DFT results

With r2SCAN, we obtain for Ti2P3O12 (R-3c, rhombohedral) a net spin moment of 0.06 μ_B/atom.
Calculations on C18H20Cd2N10O12 (P-1, triclinic) with r2SCAN+rVV10 yield a shear modulus of elasticity of 10.9 GPa, a modulus of elasticity of 29.1 GPa, a Poisson ratio (ν) of 0.33, a density of 2.26 g/cm³, a hydrostatic bulk modulus of 23.4 GPa and a universal elastic anisotropy (AU) of 3.8.